DFT results

[r²SCAN+U] Ca4RhV3O12 in P-1: largest atomic moment = 0.75 μB, magnetisation = 0.00 T, lead of parallel spins over the best other order = -1.1 meV per magnetic atom
[r²SCAN] Mo5Ge3 in I4/mcm: rise of the highest Raman-active line for 1% of linear compression = 17.8 cm⁻¹
[r²SCAN] ScInN2 in P-6m2: volume = 14.1 Å³ per atom
[Boltzmann equation in r²SCAN] zircon-type LuVO4 in I41/amd, temperature: 300: mean lattice thermal conductivity at 300 K by the Boltzmann equation in r2SCAN = 6.81 W/(m K), lattice thermal conductivity in r2SCAN at 300 K in the worst direction = 6.50 W/(m K), ratio of the best direction's lattice thermal conductivity to the worst's at 300 K by the Boltzmann equation in r2SCAN = 1.16, mean width of the phonons, as a share of their frequency, at 300 K by the Boltzmann equation in r2SCAN = 2.27 %, share of the lattice thermal conductivity that is tunnelling between modes at 300 K by the Boltzmann equation in r2SCAN = 5.05 % [measured: thermal conductivity 9.77 W/(m K) (zircon type, along c)]